Computed values

Formula & Space group & System & Method & Remark & Result \\
\hline
monoclinic HfO₂ & P2₁/c & strontium–niobium defect pair (Sr_{Hf}–Nb_{Hf}), ground-state structure at each charge state q & hybrid DFT (HSE06) & the pair may not be bound; the supercell may bias an open shell's anisotropy; not checked against measurements & ΔE_f (q = -3, E_F = E_VBM) at a hydrostatic volume change ΔV/V_0 = -1.5% 344 meV; ΔE_f (q = -3, E_F = E_VBM) at a hydrostatic volume change ΔV/V_0 = +1.5% -314 meV; change in defect formation energy at -2% biaxial strain in the (001) plane for charge state -3, with the Fermi level at the VBM 803 meV; change in defect formation energy at +2% biaxial strain in the (001) plane for charge state -3, with the Fermi level at the VBM -728 meV; formation energy change ΔE_form at the VBM for defect charge -3 (uniaxial stress ∥ [100], -1% strain) 209 meV; formation energy change ΔE_form at the VBM for defect charge -3 (uniaxial stress ∥ [100], +1% strain) -214 meV \\
wurtzite GaN & P63mc & B on Ga's site next to Cd on Ga's site, in its lowest form at each charge & hybrid DFT (HSE06) & not checked against measurements & hydrostatic strain-induced shift in formation energy for charge state q = 0 at ΔV/V = -1.5% -88 meV; hydrostatic strain-induced shift in formation energy for charge state q = 0 at ΔV/V = +1.5% 80 meV; ΔE_form (-2% biaxial strain, (001) plane, q = 0) -218 meV; ΔE_form (+2% biaxial strain, (001) plane, q = 0) 131 meV; E_form(ε = -1%) − E_form(ε = 0), uniaxial σ ∥ [100], q = 0, lowest-energy orientation -63 meV; E_form(ε = +1%) − E_form(ε = 0), uniaxial σ ∥ [100], q = 0, lowest-energy orientation 8 meV \\